First-principles data

[RPBE] WNi3 (Pmmn), (001) surface: energy of adsorption of CO (GGA-RPBE) = -1.606 eV